Simulation summary

Crystal	Space group	Method	Spectral reflectance R(λ) at 450 nm [%]	Spectral reflectance R(λ) at 550 nm [%]	Spectral reflectance R(λ) at 633 nm [%]	Spectral reflectance R(λ) at 650 nm [%]
Sc4Pd2CuAg	R-3m	r2SCAN	26	37	53	56
tetragonal PaCuPO	No. 129	r2SCAN	45	47	43	42
orthorhombic Pd$_2$Cu$_5$Si	No. 55	r2SCAN	54	59	66	67
tetragonal BaSr$_2$BiN	No. 123	r2SCAN+rVV10	33	33	32	32
rhombohedral AuZn$_{12}$Ga$_6$	No. 148	r2SCAN	78	76	75	75
rhombohedral Ba$_3$Ni$_7$Al$_2$	No. 166	r2SCAN	50	51	57	58
Ni2RuGa3	P4/mmm	r2SCAN	40	48	52	54
cubic Ga$_3$Se$_4$	No. 215	r2SCAN+rVV10	24	14	8	6
orthorhombic Sr$_3$SnGe$_3$	No. 63	r2SCAN	50	48	46	46
AgAu14Bi	P4/mmm	r2SCAN	51	63	77	78
orthorhombic PdAu$_2$Al$_2$	No. 36	r2SCAN	57	57	57	59
orthorhombic LaNiAu$_2$	No. 63	r2SCAN	45	53	55	54
MgAuGa2	Cmcm	r2SCAN	67	62	61	62
AcNi3Cu2	P6/mmm	r2SCAN	52	58	57	58
hexagonal Fe	No. 194	r2SCAN	56	53	55	56
tetragonal HfPd$_9$Bi$_2$	No. 123	r2SCAN	58	61	60	60
tetragonal VFeCo	No. 107	r2SCAN	55	51	56	55
La3Ni2Cu3	Cmcm	r2SCAN	54	56	58	59
orthorhombic Zr$_5$Ru$_6$Al	No. 71	r2SCAN	50	49	51	51
orthorhombic CeEu$_2$Si$_4$	No. 71	r2SCAN	42	41	40	41
trigonal Ti$_3$NbAl$_2$C$_2$	No. 156	r2SCAN	48	42	45	45
WMo3Te2Se2S4	P3m1	r2SCAN+rVV10	45	41	40	40
monoclinic Ag$_3$Au$_2$Bi$_2$	No. 12	r2SCAN	62	65	67	68
monoclinic Ti$_4$CoNiP$_2$	No. 6	r2SCAN	50	50	50	51